amorphous In-Ga-Zn oxide (In:Ga:Zn = 3:2:1), O atom (bonded to 2 In and 2 Ga; to 1 In and 2 Ga without the defect; 2.71 Å from the defect) at interstitial H (charge -1; as H on metal; nearest metals In at 1.8 Å, In at 1.9 Å, Ga at 2.9 Å, Ga at 3.0 Å and Ga at 3.1 Å) / r²SCAN (remark: not checked against measurements; a learned potential made the glass; usually not the lowest form at this charge; includes a lasting rearrangement of the glass; without the cell's charged background, about 0.2 eV higher per unit of positive charge; with the core hole its sign may differ) / initial-state ΔBE(O 1s) vs. the O mean in the defect-free film -0.20 eV / change in the atom's initial-state O 1s binding energy on introducing the defect 0.33 eV
amorphous GaZnO_x (Ga/Zn = 1/1), O atom (bonded to 3 Ga and 1 Zn; 3.11 Å from the defect) at an O vacancy (charge 0; the missing O was bonded to 2 Ga and 1 Zn; nearest metals Ga at 1.5 Å, Ga at 1.7 Å, Ga at 3.5 Å, Ga at 3.6 Å and Zn at 3.6 Å) / r²SCAN (remark: not checked against measurements; a learned potential made the glass; includes a lasting rearrangement of the glass; with the core hole its sign may differ) / initial-state ΔBE(O 1s) vs. the O mean in the defect-free film 1.12 eV / change in the atom's initial-state O 1s binding energy on introducing the defect -0.13 eV
amorphous In-Ga oxide (In:Ga = 1:5), O atom (bonded to 3 Ga; 3.39 Å from the defect) at interstitial H (charge -1; as a hydroxyl; nearest metals Ga at 2.5 Å, Ga at 2.5 Å, Ga at 2.6 Å, Ga at 2.6 Å and Ga at 3.0 Å) / r²SCAN (remark: not checked against measurements; a learned potential made the glass; metals trap two of the electrons, and in HSE06 such forms are almost never as stable as charge +1; without the cell's charged background, about 0.2 eV higher per unit of positive charge; with the core hole its sign may differ) / initial-state ΔBE(O 1s) vs. the O mean in the defect-free film -0.18 eV / change in the atom's initial-state O 1s binding energy on introducing the defect 0.07 eV
amorphous InGaO_x (In/Ga = 1/2), O atom (bonded to 2 In and 1 Ga; 2.95 Å from the defect) at an O vacancy (charge 0; the missing O was bonded to 1 In and 2 Ga; nearest metals Ga at 1.5 Å, In at 1.5 Å, Ga at 2.5 Å, Ga at 3.3 Å and In at 3.4 Å) / r²SCAN (remark: not checked against measurements; a learned potential made the glass; with the core hole its sign may differ) / initial-state ΔBE(O 1s) vs. the O mean in the defect-free film -0.40 eV / change in the atom's initial-state O 1s binding energy on introducing the defect -0.10 eV